r²SCAN+rVV10 with HSE06 band edges predicts that a silver pertechnetate (001)/hafnium oxide (010) (Pbca) junction has a VBO (film relative to the substrate) of 0.381 eV and a CBO (film relative to the substrate) of -3.11 eV.
r²SCAN+rVV10 with HSE06 band edges predicts that Fm-3m SrSe(100) on P4mm PbTiO3(100) has a VBO (film relative to the substrate) of 1.17 eV and a CBO (film relative to the substrate) of 1.25 eV.
r²SCAN+rVV10 with HSE06 band edges predicts that Fm-3m NaBr(100) on Pm-3m CsCl(100) has a VBO (film relative to the substrate) of 1.20 eV and a CBO (film relative to the substrate) of -0.0462 eV.
r²SCAN+rVV10 with HSE06 band edges predicts that a hexagonal boron nitride (0001)/Ga2AsP (100) [zincblende (110)] junction has a VBO (film relative to the substrate) of -1.92 eV and a CBO (film relative to the substrate) of 1.83 eV.
r²SCAN+rVV10 with HSE06 band edges predicts that an orthorhombic strontium zirconate (101)/tetragonal hafnium oxide (001) junction has a VBO (film relative to the substrate) of 1.33 eV and a CBO (film relative to the substrate) of 0.329 eV.
r²SCAN+rVV10 with HSE06 band edges predicts that P-3m1 MgBr2(0001) on I4/mmm K2HgO2(110), fit 2 has a VBO (film relative to the substrate) of -2.83 eV and a CBO (film relative to the substrate) of -0.659 eV.
r²SCAN+rVV10 with HSE06 band edges gives a magnesium aluminate (100)/calcium zirconate (010) junction, lattice match 3 a VBO (film relative to the substrate) of -0.700 eV and a CBO (film relative to the substrate) of 0.938 eV.
r²SCAN+rVV10 with HSE06 band edges gives a calcium oxide (100)/chromium sulfide bromide (001) junction a VBO (film relative to the substrate) of 0.759 eV and a CBO (film relative to the substrate) of 4.34 eV.
r²SCAN+rVV10 with HSE06 band edges predicts that a ScNiSb (110)/barium stannate (110) junction, lattice match 4 has a VBO (film relative to the substrate) of 3.68 eV and a CBO (film relative to the substrate) of 1.45 eV.
r²SCAN+rVV10 with HSE06 band edges predicts that a lanthanum fluoride selenide (10-10)/SiGe (110) junction has a VBO (film relative to the substrate) of -1.70 eV and a CBO (film relative to the substrate) of -0.259 eV.
r²SCAN+rVV10 with HSE06 band edges gives a sodium chloride (100)/copper tantalum selenide (110) junction, lattice match 3 a VBO (film relative to the substrate) of -3.55 eV and a CBO (film relative to the substrate) of 0.741 eV.
r²SCAN+rVV10 with HSE06 band edges predicts that P42/mnm ZnF2(101) on C2/m Ga2O3(100) has a VBO (film relative to the substrate) of -0.794 eV and a CBO (film relative to the substrate) of 1.19 eV.
r²SCAN+rVV10 with HSE06 band edges predicts that a magnesium silicon nitride (010)/GeAsSe (001) junction has a VBO (film relative to the substrate) of -0.176 eV and a CBO (film relative to the substrate) of 3.13 eV.
r²SCAN+rVV10 with HSE06 band edges gives a zinc fluoride (101)/ZnPtF6 (01-12) junction a VBO (film relative to the substrate) of -0.763 eV and a CBO (film relative to the substrate) of 1.12 eV.
r²SCAN+rVV10 with HSE06 band edges predicts that P63mc PbI2(0001) [4H polytype] on R-3m RbDyO2(0001) (remark: 4f levels left out) has a VBO (film relative to the substrate) of -2.17 eV and a CBO (film relative to the substrate) of -5.01 eV.
r²SCAN+rVV10 with HSE06 band edges gives a lanthanum oxychloride (001)/silicon (110) junction, lattice match 2 a VBO (film relative to the substrate) of -3.63 eV and a CBO (film relative to the substrate) of 0.855 eV.